Calculated properties

| Compound | Space group | System | Functional | WF [eV] |
|---|---|---|---|---|
| TaNbB | Cmcm | (010) surface, ending in Nb over B | r2SCAN | 3.9 |
| Hf8C5N3 | R-3m | (0001) surface plane, terminated by CN (out of CN3), with 4 Hf beneath | r2SCAN | 5.5 |
| Sc6Zr2N | C2/c | (100) surface plane, Sc3Zr-terminated, with N beneath | r2SCAN | 4.0 |
| Dy4MgRh | F-43m | (110) surface plane, Mg-terminated, with Rh, 5 Dy and Dy6Mg2Rh2 beneath | r2SCAN | 3.3 |
| MgHfZn4 | P6/mmm | (0001) surface, ending in half a plane of Mg over 2 Zn | r2SCAN | 3.3 |
| Bi3PdO7 | C222_1 | (001) surface plane, Bi2O3-terminated, with 2 O beneath | r2SCAN | 4.8 |
| LaCr2Si2C | P4/mmm | (101) surface plane, terminated by half a layer of CrC, with Si beneath | r2SCAN | 4.3 |
| Y2Cu3Ga4Al | P-4m2 | (100) surface plane, YCuGa2Al-terminated, with YCu2Ga2 beneath | r2SCAN | 4.3 |
| Heusler Ni2MnSn | Fm-3m | (110) surface plane, Ni2MnSn-terminated, with Ni2MnSn beneath | r2SCAN | 4.5 |
| LaAg8Al4 | I4/mmm | (110) surface, ending in half a plane of Al over 2 Ag | r2SCAN | 4.4 |
| BaMnGe | P4/nmm | (001) surface plane, Ba-terminated, with Ge beneath | r2SCAN | 1.8 |
| Y2Ni2In | P4/mbm | (100) surface plane, Y-terminated, with Ni beneath | r2SCAN | 3.0 |